Simulation summary

Crystal  Space group  System  lab value  Method  Remark  Result
Mo₁₃Nb₃  Pm3̄m  -  -  r²SCAN+D3(BJ)-ATM  doubtful  density of states within about 0.4 eV of the Fermi level 0.455 states/eV per atom
Al₇Mg₂Ba₃  R3̄m  Cd(Al) (6-fold site), sublattice concentration 1/28  -  PET-MAD-S 1.6 (machine-learned potential)  -  substitution energy -0.03 eV
BaSr3Sn2O8  Cm  -  -  PBEsol  -  mean distance from Sr to its 8 nearest neighbours 2.722 Å; mean distance from Ba to its 8 nearest neighbours 2.786 Å
BiIr₂O₆  P3̄1m  -  -  SevenNet-0 (machine-learned potential)  not the ground state  elastic constant C44 46.56 GPa; Poisson's ratio (Hill average) 0.348; longitudinal speed of sound in a polycrystal 4.032 km/s; transverse speed of sound in a polycrystal 1.947 km/s; elastic Debye temperature 277.5 K
Ru2CoAl3  P4/mmm  (101) surface, 13.9 Å film  -  r²SCAN  -  work function 4.13 eV
SrMg2PtGa  I4mm  -  -  HISS+SOC  -  density of states within about 0.2 eV of the Fermi level 0.422 states/eV per atom
Al₂GaHf  I4/mmm  Ga(Al)×, cell size N_atoms = 36  -  r²SCAN  -  mean outward shift of the defect site's first shell of neighbours 0.007 Å; largest shift of a host atom 0.050 Å
BaCu  R-3m  -  -  PBEsol  -  volume 33.5 Å³/atom
dititanium carbide (Ti₂C)  Pnma  -  -  HSE06  -  density of states within about 0.4 eV of the Fermi level 0.474 states/eV per atom
MnCuNaSe₂  Cm  Seᵢ×, cell size N_atoms = 30  -  PBEsol  -  net spin moment of the cell 0.000 μB; largest spin moment on one atom 3.852 μB
TiCu2Ga  Fm-3m  (110) surface, 6.3 Å film  -  PBEsol  -  work function 4.63 eV
RbK2P  Fm-3m  (110) surface, 14.0 Å film  -  LDA  doubtful: it includes the strain energy of another functional's geometry  surface energy 0.36 J/m2
V₂Nb₄C₃  -  (101̄0) thin film, ~9 Å slab cut parallel to {11-20} of the hexagonal parent structure, with Hf occupying the outermost Nb sites  -  HSE06  -  calculated band gap 0.00 eV
GaNi₅Se₂  I4/mmm  freestanding sheet, 1L nanosheet  -  optB86b-vdW  -  work function 4.91 eV
MoW₂NbTe₈  P3m1  Sc(W) (site 1 of 2), sublattice concentration 1/6  -  r²SCAN+rVV10  -  lattice constant a 3.617 Å; lattice constant c 28.06 Å; mean distance from the doped site to its 6 nearest neighbours 2.851 Å; change in volume per atom 1.550 %
Mn₃B₄  C2/m  -  Mn3B4 (Immm): ordered moment = 2.92 μB (powder, for Mn, Mn at 2(c) site, neutron diffraction)  PBEsol  -  density of states within about 0.4 eV of the Fermi level 0.616 states/eV per atom; spin polarisation near the Fermi level 14.18 %; largest spin moment on one atom 1.587 μB
AuK₅I₄(100)  I4/mmm  film 9.8 angstroms in thickness  -  HSEsol  -  calculated smallest direct gap 3.357 eV
AlGeTe₃  -  V(Ge)× in a sheet, cell size N_atoms = 40  -  mBEEF  doubtful  net spin moment of the cell 1.998 μB
MoW₂Nb(110)  F4̄3m  film 9.0 angstroms in thickness  -  WC  doubtful: it includes the strain energy of another functional's geometry  surface energy 3.31 J/m2
SnGe₂Si₃N₈  R3̄m  As(N) (next to 1 Ge and 3 Si), sublattice concentration 1/16  -  SCAN  doubtful: it includes the strain energy of another functional's geometry  substitution energy 4.48 eV
Ti3AgS6  P-31c  P substituting for S, 1 in 24  -  PBEsol  -  substitution energy 1.50 eV
Cu₅Rh₄  I4/mmm  -  -  r²SCAN+rVV10  -  density of states within about 0.4 eV of the Fermi level 1.041 states/eV per atom
NbSrNO₂  P4mm  As(N), sublattice concentration 1/8  -  rev-vdW-DF2  doubtful: it includes the strain energy of another functional's geometry  substitution energy 2.37 eV
MgPt3  Cmmm  Ag substituting for Pt (next to 4 Mg and 8 Pt), 8.33% Ag  -  HSE06  -  density of states within about 0.4 eV of the Fermi level 0.467 states/eV per atom